DFT results

According to r²SCAN+rVV10, amorphous Ge16As11Se73 (remark: a learned potential made the glass; this method failed its lab check; its conductivities tend to be low) has a Allen-Feldman thermal conductivity (100 K) of 0.125 W/(m K), a Allen-Feldman thermal conductivity (150 K) of 0.132 W/(m K), a Allen-Feldman thermal conductivity (200 K) of 0.135 W/(m K), a Allen-Feldman thermal conductivity (250 K) of 0.137 W/(m K), a Allen-Feldman thermal conductivity (400 K) of 0.139 W/(m K) and a Allen-Feldman thermal conductivity (500 K) of 0.140 W/(m K). According to r²SCAN+rVV10, glassy Sb12Te88 (remark: a learned potential made the glass; this method failed its lab check; its conductivities tend to be low) has a Allen-Feldman thermal conductivity (600 K) of 0.158 W/(m K). At the r²SCAN+rVV10 level, glassy (HfO2)0.787(TiO2)0.149(La2O3)0.064 (remark: a learned potential made the glass; this method failed its lab check; its conductivities tend to be low) shows a Allen-Feldman thermal conductivity (100 K) of 0.396 W/(m K), a Allen-Feldman thermal conductivity (150 K) of 0.547 W/(m K), a Allen-Feldman thermal conductivity (200 K) of 0.663 W/(m K), a Allen-Feldman thermal conductivity (250 K) of 0.747 W/(m K), a Allen-Feldman thermal conductivity (400 K) of 0.882 W/(m K) and a Allen-Feldman thermal conductivity (500 K) of 0.924 W/(m K). At the r²SCAN+rVV10 level, glassy (HfO2)0.717(Al2O3)0.156(ZrO2)0.127 (remark: a learned potential made the glass; this method failed its lab check; its conductivities tend to be low) shows a Allen-Feldman thermal conductivity (600 K) of 1.05 W/(m K). At the r²SCAN+rVV10 level, glassy Ge24Sb40Se36 (remark: a learned potential made the glass; this method failed its lab check; its conductivities tend to be low) shows a Allen-Feldman thermal conductivity (600 K) of 0.157 W/(m K). According to r²SCAN+rVV10, glassy Si43C21N27H9 (at.%, 2.429 g/cm3) (remark: a learned potential made the glass; this method failed its lab check; its conductivities tend to be low) has a Allen-Feldman thermal conductivity (600 K) of 1.33 W/(m K). At the r²SCAN+rVV10 level, glassy (SiO2)0.5(TiO2)0.25(ZrO2)0.25 (remark: a learned potential made the glass; this method failed its lab check; its conductivities tend to be low) shows a Allen-Feldman thermal conductivity (100 K) of 0.405 W/(m K), a Allen-Feldman thermal conductivity (150 K) of 0.555 W/(m K), a Allen-Feldman thermal conductivity (200 K) of 0.661 W/(m K), a Allen-Feldman thermal conductivity (250 K) of 0.738 W/(m K), a Allen-Feldman thermal conductivity (400 K) of 0.878 W/(m K) and a Allen-Feldman thermal conductivity (500 K) of 0.928 W/(m K). According to r²SCAN+rVV10, amorphous Hf51La37Zr12 oxynitride with 46% N (remark: a learned potential made the glass; this method failed its lab check; its conductivities tend to be low) has a Allen-Feldman thermal conductivity (100 K) of 0.404 W/(m K), a Allen-Feldman thermal conductivity (150 K) of 0.532 W/(m K), a Allen-Feldman thermal conductivity (200 K) of 0.626 W/(m K), a Allen-Feldman thermal conductivity (250 K) of 0.693 W/(m K), a Allen-Feldman thermal conductivity (400 K) of 0.797 W/(m K) and a Allen-Feldman thermal conductivity (500 K) of 0.829 W/(m K). At the r²SCAN+rVV10 level, amorphous Hf64Al36 oxynitride with 47% N (remark: a learned potential made the glass; this method failed its lab check; its conductivities tend to be low) shows a Allen-Feldman thermal conductivity (100 K) of 0.352 W/(m K), a Allen-Feldman thermal conductivity (150 K) of 0.493 W/(m K), a Allen-Feldman thermal conductivity (200 K) of 0.611 W/(m K), a Allen-Feldman thermal conductivity (250 K) of 0.703 W/(m K), a Allen-Feldman thermal conductivity (400 K) of 0.862 W/(m K) and a Allen-Feldman thermal conductivity (500 K) of 0.914 W/(m K). At the r²SCAN+rVV10 level, glassy (HfO2)0.901(Y2O3)0.055(La2O3)0.044 (remark: a learned potential made the glass; this method failed its lab check; its conductivities tend to be low) shows a Allen-Feldman thermal conductivity (100 K) of 0.416 W/(m K), a Allen-Feldman thermal conductivity (150 K) of 0.571 W/(m K), a Allen-Feldman thermal conductivity (200 K) of 0.688 W/(m K), a Allen-Feldman thermal conductivity (250 K) of 0.773 W/(m K), a Allen-Feldman thermal conductivity (400 K) of 0.909 W/(m K) and a Allen-Feldman thermal conductivity (500 K) of 0.950 W/(m K). At the r²SCAN+rVV10 level, glassy Hf0.95Al0.05O0.79N0.79 (remark: a learned potential made the glass; this method failed its lab check; its conductivities tend to be low) shows a Allen-Feldman thermal conductivity (100 K) of 0.403 W/(m K), a Allen-Feldman thermal conductivity (150 K) of 0.546 W/(m K), a Allen-Feldman thermal conductivity (200 K) of 0.658 W/(m K), a Allen-Feldman thermal conductivity (250 K) of 0.742 W/(m K), a Allen-Feldman thermal conductivity (400 K) of 0.882 W/(m K) and a Allen-Feldman thermal conductivity (500 K) of 0.927 W/(m K). According to r²SCAN+rVV10, amorphous Sn59In41 oxide (remark: a learned potential made the glass; this method failed its lab check; its conductivities tend to be low) has a Allen-Feldman thermal conductivity (100 K) of 0.433 W/(m K), a Allen-Feldman thermal conductivity (150 K) of 0.572 W/(m K), a Allen-Feldman thermal conductivity (200 K) of 0.670 W/(m K), a Allen-Feldman thermal conductivity (250 K) of 0.738 W/(m K), a Allen-Feldman thermal conductivity (400 K) of 0.845 W/(m K) and a Allen-Feldman thermal conductivity (500 K) of 0.876 W/(m K).